First-principles data

Within DFT-HSE06, tetragonal LuMnNiGe2 in I-4m2 (remark: doubtful) is found to have a highest zone-centre vibration of the computed cell of 305.9 cm⁻¹ and an energy of mixing from LuMn2Ge2 and LuNi2Ge2 in the I4/mmm structure of -0.084 meV/atom. Within DFT (LDA), Cs2Mg2SnTe4 in C2/m is found to have a hole mass (harmonic mean over directions) of 0.726 m_e.